Crystal; System; Functional; Remark; Energy of the +1/0 transition level relative to the valence-band edge of In0.5Ga0.5As [eV]; Energy of the 0/-1 transition level relative to the valence-band edge of In0.5Ga0.5As [eV]
In substituting for P near the pseudomorphic In0.5Ga0.5As/InP(001) interface; 2.1-Å depth into InP relative to interface 1, bonded to 4 In atoms; TASK; "one site in one model; the same calculation in HSE06 missed its lab check"; 0.05; 0.40
Ga dangling bond (backed by two As and one O) with an added S near the Al2O3/cation-terminated In0.5Ga0.5As(001) interface; interface 1 (cation-terminated upper (001) face of In0.5Ga0.5As under Al2O3), 0.4 Å into In0.5Ga0.5As; HISS; "one site in one model; one charge is only metastable; a lower structure may be missing; the passivant also bonds to other atoms; the same calculation in HSE06 missed its lab check"; 1.14; -0.04